CaY2Cu3 (P4/mmm, no. 123) by DFT-r2SCAN → resistivity times mean free path along worst axis 17.0 ×10⁻¹⁶ Ω m²
Y5Te (Cm) by DFT-r2SCAN → resistivity times mean free path along worst axis 96.5 ×10⁻¹⁶ Ω m², spin polarisation of current 1 %